[DFT (r2SCAN)] trigonal RbMnVF₆ (space group P312, no. 149): volume = 17 Å3/atom
[PET-OMat-S (machine-learned potential)] Zr3Rh4Ni (space group P4/mmm): volume = 17 Å3/atom
[PET-OMat-S (machine-learned potential)] SrAuAs (space group P-6m2): volume = 26 Å3/atom
[DFT-PBEsol] cubic SbBi₃ (space group Im3̄m, no. 229): volume = 32 Å3/atom
[DFT (r2SCAN)] monoclinic Ti₂Ni₇ (space group C2/m, no. 12): volume = 12 Å3/atom
[DFT-PBEsol] monoclinic Sc₂V₂AsP₃O₁₆ (space group Cm, no. 8), FM ordering: volume = 11 Å3/atom
[DFT (r2SCAN)] triclinic CsRbLi₂SnO₄ (space group P1̄, no. 2): volume = 17 Å3/atom
[hybrid DFT (HSE06)] rhombohedral Mn₂Co₄AlSi (space group R3̄m, no. 166) (remark: doubtful): volume = 12 Å3/atom